DFT-r2SCAN gives trigonal Ga3AlP2Sb2 [P3m1] (on the lattice of Ga3AlAs2Sb2) a mean distance to the nearest neighbour of 2.501 Å and a mean distance from the P site to its 4 nearest neighbours of 2.489 Å.
DFT-PBEsol predicts that rhombohedral AlGa [R-3m] (on the lattice of MgGa) has a mean distance to the nearest neighbour of 2.887 Å and a mean distance from the Al site to its 12 nearest neighbours of 3.000 Å.
DFT-r2SCAN gives cubic magnesium peroxide [Pa-3] (-3% biaxial strain in the (001) plane, other dimensions held) a mean distance to the nearest neighbour of 1.662 Å, a shortest distance from Mg to its first shell of neighbours of 2.016 Å and a longest distance from Mg to its first shell of neighbours of 2.054 Å.
DFT-r2SCAN gives hexagonal Hf2AlN [P63/mmc] (on the lattice of Ti2AlN) a mean distance to the nearest neighbour of 2.289 Å and a mean distance from the Hf site to its 3 nearest neighbours of 2.139 Å.